According to revTPSS, the zincblende CdTe (110) surface (film thickness 13.8 Å) has an ionization potential (IP) of 5.28 eV. In the lab, it shows an ionisation energy of 5.78 eV ((110) face, photothreshold). At the SCAN level, a sheet of AlTe shows an EA of 3.24 eV. At the GGA-PBE level, a (110) film of Al-Cu compound Al2Cu (approximately 8 Å thick, with Sn on the outermost Al sites) shows a mean NN distance of 2.508 Å, a vertical distance between the top and bottom atoms of 6.717 Å and a nearest-neighbor distance between a substituted site and the rest of the film of 2.559 Å. At the GGA-PBEsol level, perovskite MgGeO3 (Pnma) shows a lattice constant a of 5.157 Å, a b lattice parameter of 7.257 Å, a unit-cell edge length c of 4.974 Å, a volumetric mass density of 5.171 g/cc, a mean NN distance of 1.931 Å and a shortest nearest-neighbor distance of 1.893 Å. When MgGeO3 (ilmenite, R-3) is measured, the density is 4.97 g/cm³.